[r²SCAN+D3(BJ)] RbGaSbH (P3m1) (remark: without LO-TO splitting): highest zone-center phonon frequency = 1631 cm⁻¹
[GGA-PBEsol] MgCuP (P-62m) (remark: without LO-TO splitting): highest zone-center phonon frequency = 332 cm⁻¹
[HSE] HfZrNb2Si2 (I4mm) (remark: without LO-TO splitting): highest zone-center phonon frequency = 362 cm⁻¹
[GGA-PBEsol] Ag2ZnGeTe4 (I-42m) (remark: without LO-TO splitting): highest zone-center phonon frequency = 216 cm⁻¹
[r²SCAN] CuSc2O (R3m), +1.5% biaxial strain in the (0001) plane (remark: without LO-TO splitting): highest zone-center phonon frequency = 344 cm⁻¹
[PET-OMat-S (machine-learned potential)] Sc6As2PSe3 (C2/m), +1.2% uniaxial strain along [100] (remark: without LO-TO splitting): highest zone-center phonon frequency = 296 cm⁻¹
[r²SCAN+D3(BJ)] Al2SSe2 (Cc) (remark: without LO-TO splitting): highest zone-center phonon frequency = 496 cm⁻¹
[r²SCAN] TiMnRhGe (F-43m), +1.6% biaxial strain in the (001) plane, other dimensions held (remark: without LO-TO splitting): highest zone-center phonon frequency = 260 cm⁻¹
[PET-OMAD-S (machine-learned potential)] CaRhSi3 (I4mm) (remark: without LO-TO splitting): highest zone-center phonon frequency = 370 cm⁻¹
[PET-OMat-S (machine-learned potential)] Mn3AsTe4 (I-42m) (remark: not the ground state; without LO-TO splitting): highest zone-center phonon frequency = 185 cm⁻¹
[HSE] nickel monoaluminide (P2_13) (remark: without LO-TO splitting): highest zone-center phonon frequency = 389 cm⁻¹
[r²SCAN] Zn4SeS2Te (I-4), +2% biaxial strain in the (100) plane (remark: without LO-TO splitting): highest zone-center phonon frequency = 294 cm⁻¹
[GGA-PBEsol] LaYMo2N6 (Amm2), -0.75% biaxial strain in the (010) plane (remark: without LO-TO splitting): highest zone-center phonon frequency = 929 cm⁻¹
[PET-OMat-S (machine-learned potential)] Fe3PdP (Pm-3m) (remark: without LO-TO splitting): highest zone-center phonon frequency = 538 cm⁻¹
[PET-OMat-S (machine-learned potential)] RuPt2Zn (I-4m2) (remark: without LO-TO splitting): highest zone-center phonon frequency = 215 cm⁻¹
[vdW-DF-C09] NiSnF6 (R-3), -2% uniaxial strain along [0001] (remark: doubtful: it relaxed to a cell whose proportions differ from the given one's by over 8%; without LO-TO splitting): highest zone-center phonon frequency = 544 cm⁻¹
[N12] antiperovskite Sr3SnO, -1.2% biaxial strain in the (001) plane (remark: without LO-TO splitting): highest zone-center phonon frequency = 275 cm⁻¹
[GGA-PBEsol] Pd5AgTe (P4/mmm) (remark: without LO-TO splitting): highest zone-center phonon frequency = 211 cm⁻¹
[GGA-PBEsol] W2VC2Si (Cm) (remark: without LO-TO splitting): highest zone-center phonon frequency = 622 cm⁻¹
[MACE-MPA-0 (machine-learned potential)] MgGa2Ge2 (I4/mmm) (remark: without LO-TO splitting): highest zone-center phonon frequency = 210 cm⁻¹
[HSE] AcAgOS (P4/nmm), on the lattice of AcAgOSe (remark: without LO-TO splitting): highest zone-center phonon frequency = 437 cm⁻¹
[r²SCAN] Cd2GeSe4 (I-42m), +0.8% biaxial strain in the (001) plane (remark: without LO-TO splitting): highest zone-center phonon frequency = 281 cm⁻¹
[SevenNet-l3i5 (machine-learned potential)] Ga2Hf2O7 (C2/m) (remark: without LO-TO splitting): highest zone-center phonon frequency = 760 cm⁻¹
[N12] RbAu3Si (R3m), +0.5% biaxial strain in the (11-20) plane (remark: without LO-TO splitting): highest zone-center phonon frequency = 298 cm⁻¹